Simulation summary

ordered Mg$_{0.125}$Zn$_{0.875}$Se (F-43m), Mn incorporated on the Zn sublattice (MnZn), ordered alloy, Wyckoff position 4b, coordinated by 4 Se at an average distance of 2.47 Å; r2SCAN; Bader charge of the Mn atom in charge state 0 1.14 e